DFT results

r2SCAN+rVV10 run on TiI4 adsorbed on a free monolayer of MoS2, coverage 0.72 per nm², intact finished: minimum non-bonding separation of adsorbate I from surface S = 3.85 Å, largest adsorption-induced change in I-Ti bond length = 0.002 Å